ordered BiSbS₀.₅Te₂Se₀.₅ in Cm
functional: rVV10
remark: doubtful: it includes the strain energy of another functional's geometry
alloy formation enthalpy from the C2/m parent compounds Bi₂Sb₂STe₅ and Bi₂Sb₂SSe₅: 1.119 meV per atom